AM05 run on Mo2P3 (P-6m2, #187), point defect Te_P (6-fold site), sublattice concentration 1/21 finished: density of electronic states g(E) within roughly 0.4 eV on either side of the Fermi level = 0.289 states/eV per atom
MACE-MPA-0 (machine-learned potential) run on Ni9Zn2Sb (P4/mmm), neutral Ni vacancy (site 2 of 4), 48-atom cell, from the pure elements finished: defect formation energy = 1.2 eV
TM run on (100)-oriented LaGa2Al4 surface (Cmmm, #65), 4.2 Å thick finished: WF = 4.0 eV
HISS run on (100)-oriented CoPt4Ni4 surface (I4/mmm, #139), 15.8 Å thick (remark: doubtful) finished: WF = 4.6 eV
DFT-PBEsol run on BiSb3S3Te3, point defect Mg_Bi in a sheet, sublattice concentration 1/4 finished: cell length a = 4.059 angstrom, lattice parameter b = 7.044 angstrom, geometric thickness (center to center of the outermost atoms) = 7.415 angstrom, mean dopant–neighbour distance over the 6 closest atoms = 2.795 angstrom, change in the in-plane area per atom = -1.128 %
hybrid DFT (HSE06) run on (001)-oriented Rh2Pd13 surface (P-1, #2), 7.6 Å thick (remark: doubtful: it includes the strain energy of another functional's geometry) finished: specific surface energy = 1.9 J/m^2
HISS run on Ag3AsS4 (Pmn21), (100) surface, 11.6 Å film (remark: doubtful: it includes the strain energy of another functional's geometry) finished: specific surface energy = 0.3 J/m^2
DFT (r2SCAN) run on (010)-oriented Ca2MgWN4 surface (Pmn2_1, #31), 12.8 Å thick finished: specific surface energy = 1.0 J/m^2
DFT-PBEsol run on (10-10)-oriented HfTiGe surface (P-62m, #189), 6.1 Å thick finished: specific surface energy = 2.5 J/m^2
DFT-PBEsol run on FeIr3 (P4/mmm, #123), point defect Mg_Ir (site 1 of 2), sublattice concentration 1/24 finished: ΔE_sub = -0.1 eV
RS-DDH run on Y4N2S2Se (C2/m, #12), neutral point defect Se_S, 27 atoms per supercell finished: calculated widest gap in the density of states around E_F = 2.472 eV, calculated energy separation between the highest filled and lowest empty states = 2.472 eV
DFT (r2SCAN) run on TlHBr2 (I4/mcm), (100) surface, 3.7 Å film finished: electron affinity = 3.2 eV
rVV10 run on CuAsO2 (P-1, #2), freestanding sheet, 3L finished: ⟨d_NN⟩ = 1.845 angstrom, geometric thickness (center to center of the outermost atoms) = 9.216 angstrom, average interlayer distance d = 3.824 angstrom
DFT (LDA) run on Sr5CaSn10 (Amm2, #38) finished: density of electronic states g(E) within roughly 0.4 eV on either side of the Fermi level = 0.414 states/eV per atom
HSE06+D3(BJ) run on Hf3STe5 (P3m1), Se substituting for Te (site 5 of 5), 1 in 20 finished: density of electronic states g(E) within roughly 0.4 eV on either side of the Fermi level = 0.123 states/eV per atom
EAM (force field) run on Mg5Pt3 (I4/mcm, #140) (remark: doubtful: it relaxed to a cell whose proportions differ from the given one's by over 8%; without LO-TO splitting) finished: highest-frequency Γ mode without LO–TO splitting = 618 cm-1
DFT (r2SCAN) run on (010)-oriented Ag2HgSnS3Te surface (Cm, #8), 4.1 Å thick finished: electron affinity = 4.9 eV
r2SCAN+SOC run on A15 Cr3Pt (Pm-3n, #223) finished: density of electronic states g(E) within roughly 0.4 eV on either side of the Fermi level = 1.317 states/eV per atom
DFT (LDA) run on (100)-oriented BaCaCdAs2 surface (Cmc2_1, #36), 6.6 Å thick finished: calculated band-gap energy = 0.3 eV
SevenNet-0 (machine-learned potential) run on Mg3Pt7 (C2/m, #12) (remark: without LO-TO splitting) finished: highest-frequency Γ mode without LO–TO splitting = 270 cm-1
SG4 run on pyrite-type PbO2 (Pa-3), (110) surface, 7.6 Å film finished: electron affinity = 6.6 eV
mBEEF run on K2ScRuO6 (#225), rubidium incorporated on the potassium sublattice, 1/8 substitution (remark: doubtful: it includes the strain energy of another functional's geometry) finished: ΔE_sub = 0.4 eV
hybrid DFT (HSE06) run on In4AlP4Sb (I-4m2) finished: calculated widest gap in the density of states around E_F = 0.966 eV, calculated energy separation between the highest filled and lowest empty states = 0.966 eV
HSE12 run on GeO2 (germanium dioxide) (Pnma, #62), (100) surface, 7.2 Å thick finished: ionization energy = 8.0 eV